Compound & System & Method & Remark & Nuclear quadrupole coupling constant C_Q of ⁷¹Ga [MHz] \\
\hline
a-InGaZnO$_{4}$ (cooling rate 3 K/ps) & Ga atom (bonded to 5 O; to 4 O without the defect; 2.66 Å from the defect) at interstitial H (charge -1; as a hydroxyl; nearest metals Zn at 2.5 Å, Zn at 2.6 Å, Ga at 2.7 Å, Zn at 2.8 Å and Ga at 3.2 Å) & LAK on r2SCAN geometries & such values missed their lab check; a learned potential made the glass; metals trap two of the electrons, and in HSE06 such forms are almost never as stable as charge +1; includes a lasting rearrangement of the glass & -6.2 \\